Simulation summary

Within PBEsol, AuPtCa₄ in P4/mmm is found to have a lowest optical phonon at the zone centre (negative if imaginary) of 65.80 cm⁻¹.
Within MACE-MPA-0 (machine-learned potential), ordered Sn₀.₂Ge₀.₄Si₀.₄ in C2/m is found to have a lowest optical phonon at the zone centre (negative if imaginary) of 60.88 cm⁻¹.
Within PBEsol, Al₂Au₈Y in C2/m is found to have a lowest optical phonon at the zone centre (negative if imaginary) of 37.24 cm⁻¹.
Hg₄CdSe₃Te₂ in Imm2 was studied in PET-OMat-S (machine-learned potential), where its lowest optical phonon at the zone centre (negative if imaginary) equals 18.75 cm⁻¹.
Within PBEsol, InMnTi₂ in P4/mmm is found to have a lowest optical phonon at the zone centre (negative if imaginary) of 129.4 cm⁻¹.
CuGePS in R3m was studied in SevenNet-l3i5 (machine-learned potential), where its lowest optical phonon at the zone centre (negative if imaginary) equals 68.08 cm⁻¹.
GaIn₂Sb₃ in C2/m was studied in PET-OMAD-S (machine-learned potential), where its lowest optical phonon at the zone centre (negative if imaginary) equals 15.13 cm⁻¹.
Cu₈Ni in I4/mmm was studied in PET-OMat-S (machine-learned potential), where its lowest optical phonon at the zone centre (negative if imaginary) equals 146.9 cm⁻¹.
AlCoRuHf in F4̄3m was studied in MACE-MPA-0 (machine-learned potential), where its lowest optical phonon at the zone centre (negative if imaginary) equals 173.1 cm⁻¹.
Ni₄Pt₃Fe in Immm was studied in EAM (force field), where its lowest optical phonon at the zone centre (negative if imaginary) equals 87.66 cm⁻¹.
Al₄Cu₂Ti₃ in C2/m was studied in PET-OMAD-S (machine-learned potential), where its lowest optical phonon at the zone centre (negative if imaginary) equals 99.51 cm⁻¹.
Within PET-OMat-S (machine-learned potential), NiZnLaGe₂ in I4̄m2 is found to have a lowest optical phonon at the zone centre (negative if imaginary) of 41.18 cm⁻¹.
Ga₂AgAu₂Sc in P3̄m1 was studied in PET-OMAD-S (machine-learned potential), where its lowest optical phonon at the zone centre (negative if imaginary) equals 29.92 cm⁻¹.
ordered In₀.₇₅Ga₀.₂₅Se in Pm was studied in SevenNet-0+D3(BJ) (machine-learned potential), where its lowest optical phonon at the zone centre (negative if imaginary) equals 31.98 cm⁻¹.
Within PET-MAD-S 1.6 (machine-learned potential), AlZnPdRh in P4mm is found to have a lowest optical phonon at the zone centre (negative if imaginary) of 118.7 cm⁻¹.
NiPt₂Ru₃ in P3m1 was studied in PBEsol, where its lowest optical phonon at the zone centre (negative if imaginary) equals 60.52 cm⁻¹.
Within PBEsol, In₂SrN₂ in P6₃/mmc is found to have a lowest optical phonon at the zone centre (negative if imaginary) of 36.56 cm⁻¹.
Within PBEsol, La2Au6Al in P-3m1 is found to have a lowest optical phonon at the zone centre (negative if imaginary) of 43.73 cm⁻¹.
Within EAM (force field), Zr2Ag3 in I4/mmm (remark: doubtful: it relaxed to a cell whose proportions differ from the given one's by over 8%) is found to have a lowest optical phonon at the zone centre (negative if imaginary) of 95.76 cm⁻¹.
CuGe2P3 in Imm2 was studied in SevenNet-l3i5 (machine-learned potential), where its lowest optical phonon at the zone centre (negative if imaginary) equals 89.13 cm⁻¹.
Within PET-MAD-S 1.6 (machine-learned potential), Sn₃Si₆C in Imm2 is found to have a lowest optical phonon at the zone centre (negative if imaginary) of 60.24 cm⁻¹.
Within PBEsol, InKSe in Cmcm is found to have a lowest optical phonon at the zone centre (negative if imaginary) of 50.31 cm⁻¹.
Within EAM (force field), Co2AgAl4 in R3m (remark: doubtful: it relaxed to a cell whose proportions differ from the given one's by over 8%) is found to have a lowest optical phonon at the zone centre (negative if imaginary) of 48.43 cm⁻¹.
Sn₆PdBa₂ in P3̄m1 was studied in PBEsol, where its lowest optical phonon at the zone centre (negative if imaginary) equals 45.34 cm⁻¹.
MoZrO₄ in I4₁/amd was studied in PBEsol, where its lowest optical phonon at the zone centre (negative if imaginary) equals -88.26 cm⁻¹.
Within MACE-MPA-0 (machine-learned potential), InGeTe₃ in P2₁/m (remark: doubtful: it relaxed to a cell whose proportions differ from the given one's by over 8%) is found to have a lowest optical phonon at the zone centre (negative if imaginary) of 13.19 cm⁻¹.
Within PBEsol, Nb₃Ta₂Zr in P4/mmm is found to have a lowest optical phonon at the zone centre (negative if imaginary) of 52.19 cm⁻¹.
Ni5AsTe2 in I4/mmm was studied in rVV10, where its lowest optical phonon at the zone centre (negative if imaginary) equals 68.62 cm⁻¹.
Within PBEsol, Cs2AgAuTe2 in P-6m2 is found to have a lowest optical phonon at the zone centre (negative if imaginary) of 31.05 cm⁻¹.
V₃C₂ in R3̄c was studied in PBEsol, where its lowest optical phonon at the zone centre (negative if imaginary) equals 176.8 cm⁻¹.
Within PBEsol, V₇Ta₆ in R3̄m is found to have a lowest optical phonon at the zone centre (negative if imaginary) of 72.01 cm⁻¹.
InSeF in C2/m was studied in LDA, where its lowest optical phonon at the zone centre (negative if imaginary) equals 65.01 cm⁻¹.